We ran r2SCAN0 on tetragonal Sr6CSCl6 (space group P4/mmm, No. 123) and found that its calculated smallest direct gap is 0.614 eV.
When rhombohedral GaLaBi2O6 (space group R3, No. 146) (using the Bi2LaAlO6 cell parameters) is calculated with DD-RSH-CAM, the calculated band gap is 4.58 eV.
We ran DFT-PBEsol on tetragonal FeZrSi (space group P4/nmm, No. 129) and found that its elastic constant C33 is 259.3 GPa, its elastic constant C44 is 75.62 GPa, its Poisson's ratio (Hill average) is 0.271, its longitudinal speed of sound in a polycrystal is 6.503 km/s, its transverse speed of sound in a polycrystal is 3.646 km/s and its elastic Debye temperature is 490.6 K.
When YScSb (space group I4/mmm) is calculated with DFT-r2SCAN, the lowest optical phonon at the zone centre (negative if imaginary) is 84.48 cm⁻¹.